First-principles data

Calculations on TiCu5In2 [P4/mmm] with r2SCAN meta-GGA yield an average partial charge on titanium by Bader partitioning of 1.29 e, an average partial charge on copper by Bader partitioning of -0.30 e and an average partial charge on indium by Bader partitioning of 0.11 e.